compound & space group & system & functional & result \\
\hline
BaSnNb₂O₈ (100) & C2/m, #12 & 9.0 Å thick & HSE06 & electron affinity 4.1 eV \\
HfPtGe (001) & Pnma, #62 & 11.5 Å thick & HSE06 & work function 4.2 eV \\